rhombohedral Al₇P₆As (No. 160), neutral vacancy on the phosphorus sublattice (VP) (site 3 of 6), 56-atom simulation cell
functional: PBEsol0
theoretical gap between the highest occupied and lowest unoccupied levels: 0.000 eV

hexagonal AgHf₆Sb₂ (No. 189)
functional: DFT-PBEsol
bulk modulus: 131 GPa

InGaSSe (Pmn21), (100) surface, 9.7 Å film
functional: DFT-PBEsol
E_surf: 0.56 J/m^2

C16 CuAl₂, neutral vacancy on the aluminum sublattice (VAl), 24-atom cell, Al-rich growth conditions
functional: AM05
remark: doubtful: it includes the strain energy of another functional's geometry
formation energy E_f: 1.69 eV